Computed values

formula	symmetry	case	functional	remark	result
trigonal TiReS<sub>3</sub>Se	P3m1, trigonal	-	PBE	doubtful: the smearing may have much effect on the result	N(E) within ~0.2 eV of E<sub>F</sub> 0.824 states/eV per atom; highest spin magnetic moment among all atomic sites 0.001 Bohr magnetons
Mn3Co3GaGe	P4mm	-	optB86b-vdW	-	N(E) within ~0.2 eV of E<sub>F</sub> 0.910 states/eV per atom; electron spin polarization in an energy window around E<sub>F</sub> 6.53 %; highest spin magnetic moment among all atomic sites 2.265 Bohr magnetons
hexagonal IrCuAl<sub>6</sub>	P-6m2, hexagonal	-	r2SCAN	-	N(E) within ~0.2 eV of E<sub>F</sub> 0.302 states/eV per atom
δ2-molybdenum mononitride	-	(11-20) biaxial strain, ε = +1.5%	WC	-	N(E) within ~0.2 eV of E<sub>F</sub> 0.502 states/eV per atom; mean Fermi speed 6.623 10⁵ m/s; E<sub>strain</sub> 11.14 meV per atom; average in-plane stress (tensile positive) 11.29 GPa